{"formula": "Ni7Cu5 intermetallic", "sg": "Pmm2, orthorhombic", "xc": "WC", "net magnetic moment μ [μB/atom]": 0.24}